Computed values

The reaction Zr* + F* + C2H6(g) → Zr(C2H5)* + HF(g) at a top Zr atom (originally bonded to 6 F; already out on the surface, 6.4 Å from its lattice site) on fluorinated m-ZrO2(-111), F areal density 18.0 × 10¹⁴ cm⁻² (on a reconstructed surface, cell area 1.33 nm²) was studied in rev-vdW-DF2//r2SCAN+rVV10 (remark: not checked against measurements; includes a rearrangement of the surface; the surface has many rebuilt forms, and lower ones may exist; the surface is metastable, as it has a lower form), where its reaction energy of the ligand's uptake equals 2.67 eV.
The reaction Cu(OH)* + Cl* + H2O(g) → Cu(OH)2* + HCl(g) at a top Cu atom (originally bonded to 4 Cl) on CuCl2(001) surface (lateral cell area of 1.67 nm²) was studied in RPBE//r2SCAN+rVV10 (remark: not checked against measurements; a lower magnetic state may exist; its electronic state is in doubt), where its reaction energy of the ligand's uptake equals 0.39 eV.
The reaction Al(py)* + pyridine(g) → Al(py)2* (py = pyridine) at a top Al atom (originally bonded to 6 F) on α-AlF3(01-12) at the hexacoordinated surface site (lateral cell area of 1.92 nm²) was studied in rev-vdW-DF2//r2SCAN+rVV10 (remark: not checked against measurements; a state may be metastable), where its reaction energy of the ligand's uptake equals -0.50 eV.
Within r2SCAN+rVV10, the reaction Zr(OiPr)3* + F* + iPrOH(g) → Zr(OiPr)4* + HF(g) at the added Zr atom (originally bonded to 6 F) on β-ZrF4(100) + 1 ZrF4 unit (lateral cell area of 1.54 nm²) (remark: not checked against measurements; a state may be metastable) is found to have a reaction energy of the ligand's uptake of 0.03 eV.
The reaction Ga(acac)* + F* + Hacac(g) → Ga(acac)2* + HF(g) at a top Ga atom (originally bonded to 6 F) on sixfold-coordinated site on GaF3(01-12) (lateral cell area of 2.01 nm²) was studied in r2SCAN+rVV10 (remark: not checked against measurements; a state may be metastable), where its reaction energy of the ligand's uptake equals -0.46 eV.
The reaction ZrI2* + F* + HI(g) → ZrI3* + HF(g) at the added Zr atom (originally bonded to 6 F) on β-ZrF4(100) + 1 ZrF4 unit (lateral cell area of 1.54 nm²) was studied in HSE06-D3(BJ)//r2SCAN+rVV10 (remark: not checked against measurements), where its reaction energy of the ligand's uptake equals 0.22 eV.
Within r2SCAN+rVV10, the reaction Sn(acnac)* + F* + Hacnac(g) → Sn(acnac)2* + HF(g) (acnac = 4-iminopent-2-en-2-olate) at a top Sn atom (originally bonded to 6 F) on SnF4(001) surface (lateral cell area of 1.65 nm²) (remark: not checked against measurements) is found to have a reaction energy of the ligand's uptake of -0.17 eV.
The reaction YCl* + F* + HCl(g) → YCl2* + HF(g) at the added Y atom (originally bonded to 6 F) on YF3(010) plus one YF3 unit (lateral cell area of 1.66 nm²) was studied in rev-vdW-DF2//r2SCAN+rVV10 (remark: not checked against measurements), where its reaction energy of the ligand's uptake equals 0.36 eV.
Within rev-vdW-DF2//r2SCAN+rVV10, the reaction Hf* + en(g) → Hf(en)* (en = ethylenediamine) at a top Hf atom (originally bonded to 6 F; already out on the surface, 6.3 Å from its lattice site) on fluorinated m-HfO2(-111), F areal density 18.3 × 10¹⁴ cm⁻² (on a reconstructed surface, cell area 1.31 nm²) (remark: not checked against measurements; includes a rearrangement of the surface; the surface has many rebuilt forms, and lower ones may exist; the surface is metastable, as it has a lower form) is found to have a reaction energy of the ligand's uptake of -2.68 eV.
The reaction Hf(NMe2)2* + F* + HNMe2(g) → Hf(NMe2)3* + HF(g) at a top Hf atom (originally bonded to 6 F) on amorphous HfF4 (lateral cell area of 1.39 nm²) was studied in RPBE//r2SCAN+rVV10 (remark: not checked against measurements; a state may be metastable; one site of one small amorphous model), where its reaction energy of the ligand's uptake equals 2.15 eV.
The reaction In* + CH3CN(g) → In(CH3CN)* at a top In atom (originally bonded to 6 F) on InF3(01-12) (1.17 nm² cell) was studied in rev-vdW-DF2//r2SCAN+rVV10 (remark: not checked against measurements), where its reaction energy of the ligand's uptake equals -0.80 eV.